tantalum phosphide [I4$_{1}$md], unsupported (100) film with a thickness of 1.16 nm, made, 7 atomic layers, 300 K, current along [001] | PBEsol on rescaled r2SCAN geometries (remark: not checked against measurements) | ballistic conductance per width (Fermi level shifted by -0.2 eV): 2.95 G₀/nm | ballistic conductance per width (Fermi level shifted by -0.1 eV): 2.21 G₀/nm | ballistic conductance per width (Fermi level shifted by +0.1 eV): 1.70 G₀/nm | ballistic conductance per width (Fermi level shifted by +0.2 eV): 2.23 G₀/nm